Computed values

At the hybrid DFT (HSE06) level, MgZn<sub>4</sub>Se<sub>5</sub> in P3m1, #156 shows a magnetic moment of 0.00 μB per atom.

According to hybrid DFT (HSE06), ZnAlAsSe in I2<sub>1</sub>2<sub>1</sub>2<sub>1</sub>, #24 has a magnetic moment of 0.00 μB per atom.

At the r2SCAN+rVV10 level, Bi<sub>2</sub>OS<sub>2</sub> in P4/nmm, #129 shows a magnetic moment of 0.00 μB per atom.

At the DFT (r2SCAN) level, Li3Ni4CrO8 in C2/m shows a magnetic moment of 0.31 μB per atom.